DFT results

Task: estimate the DFT (r2SCAN) result for InGa2Al4P7 (indium gallium aluminum phosphide) [Imm2].
Answer: reciprocal of the direction-averaged inverse hole effective mass 0.369 m₀